Computed values

At the DFT-LDA level, rock-salt HfC [Fm-3m] (remark: doubtful) shows a density of states within about 0.4 eV of the Fermi energy of 0.142 states/eV per atom.

According to GGA-PBEsol, Sn2GeSeTe2 [P3m1] has a bulk modulus K of 44 GPa.

At the PBEsol0 level, a nanosheet of ordered Hf0.5Zr0.5STe shows an electron affinity of 4.74 eV.

According to GGA-PBE, a neutral Cu interstitial in HfZr3O8 [I-42m] (24-atom cell) has a total spin magnetic moment of the cell of 1 μ_B and a maximum spin magnetic moment on a single atom of 0.071 μ_B.

According to DFT-LDA, a (101)-oriented surface of Ni2TlS2 [I4/mmm] (t_film = 7.1 Å) has a density of states within about 0.2 eV of the Fermi energy of 0.942 states/eV per atom.

According to PBEsol+U, ordered SrHf0.5Zr0.25Ti0.25O3 [P4/m] (remark: doubtful) has a harmonic average of the effective mass of holes over crystal directions of 2.050 m_e.

According to GGA-PBEsol, ordered Na0.75Li0.25NbO3 [R3] has a mean atomic volume of 11.7 Å³ per atom.

At the r²SCAN level, neutral v_Ta (site 1 of 3) in Ta2NbC3 [P-6m2] (calculated in a cell of 36 atoms) shows a density of states within about 0.4 eV of the Fermi energy of 0.295 states/eV per atom.

At the PBE+D3(BJ) level, a sheet of BiSbI6 [R3] (3 layers) shows an electron affinity of 3.93 eV.

According to AM05, N_C (site 5 of 5) in ordered Sn0.4Si0.6C [P3m1] (site fraction 1/15) has a computed largest energy gap near the Fermi level of 0.749 eV and a computed E_gap (HOMO-LUMO) of 0.000 eV.

According to HSE06@PBE, a (11-20)-oriented surface of AlBNP [P3m1] (t_film = 9.5 Å) has an electron affinity of 3.12 eV.

At the GGA-PBE level, PdNiGe [P3m1] shows a formation energy from the elements of -0.30 eV per atom.

According to GGA-PBEsol, Ti2AgZn [P4/mmm] has a net spin moment of 0.18 μB/atom.

According to DFT-LDA, Ni3Sn4 [C2/m] has a shortest interatomic distance of 2.496 Å.

According to DFT-LDA, NiSi2 [Fm-3m] has a density of states within about 0.2 eV of the Fermi energy of 0.295 states/eV per atom and a mean magnitude of the group velocity on the Fermi surface of 6.831 10⁵ m/s.

At the GGA-PBEsol level, Hf2PbSi3N8 [C2] (remark: doubtful) shows a harmonic average of the effective mass of holes over crystal directions of 1.950 m_e.

According to GGA-PBE, half-Heusler TiNiSn has a computed largest energy gap near the Fermi level of 0.499 eV and a computed E_gap (HOMO-LUMO) of 0.499 eV.

According to GGA-PBE, CuGaS2 [P4/mmm] has a density of states within about 0.4 eV of the Fermi energy of 0.367 states/eV per atom.

At the r²SCAN+D4 level, InGaS2 [R3m] shows a computed smallest direct gap of 1.369 eV.

At the PBE0@PBE level, a (100)-oriented surface of SiO2 [P21] (t_film = 4.4 Å) shows an electron affinity of 2.14 eV. Experimentally, SiO2 (phase not stated) has an electron affinity of 0.9 eV.

According to RPBE, a (11-20)-oriented surface of In4NP2As [R3m] (t_film = 8.1 Å) (remark: doubtful: it includes the strain energy of another functional's geometry) has a surface formation energy of 0.28 J m-2.

According to PBE+D3(BJ), ZrSnS4 [P2/m] has a formation energy from the elements of -1.03 eV per atom.

According to PET-OMat-S (machine-learned potential), a (110)-oriented surface of B2 NiAl [Pm-3m] (t_film = 12.1 Å) has a surface formation energy of 1.57 J m-2.

At the GGA-PBEsol level, a (110)-oriented surface of Mn2FeNi [P4/mmm] (t_film = 8.0 Å) (remark: doubtful) shows a surface formation energy of 2.31 J m-2.